Simulation summary

Crystal	Case	Theory	Remark	Core-level Zr 3d5/2 binding energy (from the vacuum level of the adsorbate-free surface, calibrated to one measured line) [eV]
clean m-ZrO₂(1̄11)	surface Zr atom (bonded to 6 O, and to O of the adsorbate; 1.3 Å below the adsorbate-free surface's top heavy atom) beside intact adsorbed H2O2, adsorbate coverage of 0.75 per nm²	HSE06 ΔSCF on r²SCAN+rVV10 geometries	its lab check passed, but had no case like this; its calibration, in a metal, may not carry over; at best metastable, as a reacted form is lower; less sure for a transition metal in a compound	186.80